Calculated properties

Crystal & Symmetry & System & Functional & Lowest zone-centre optic mode frequency (negative when imaginary) [cm-1] \\
\hline
monoclinic KNa2TlBrCl3 & Pm, monoclinic & (001) plane strained biaxially by +3% & r2SCAN & 46.55 \\